First-principles data

Calculations on vacancy-mediated migration of In in tetragonal CuAl2 (I4/mcm) (substitutional on the Al site, paired with V_Al) with r2SCAN (remark: not checked against measurements; activation energies built on it missed their lab check) yield a barrier to migration parallel to the (110) plane of 0.88 eV, an upper-bound activation energy for migration in three dimensions of 1.18 eV and an energy of the highest solute–vacancy exchange transition state above the lowest-energy solute–vacancy pair of 0.88 eV. With PBEsol, we obtain for an Ru adatom on the (11-21) surface of hcp Ru (unreconstructed) (remark: the same calculation in r2SCAN missed its lab check; this ideal face wouldn't be stable in equilibrium; the path runs obliquely to this direction) a migration energy barrier in the [1-10] direction of 1.14 eV and a migration energy Em for motion across [1-10] of 1.14 eV.